DFT results

According to r²SCAN+rVV10, Rb2Li2TeSe (P4mm) has a formation enthalpy of -1.3 eV per atom.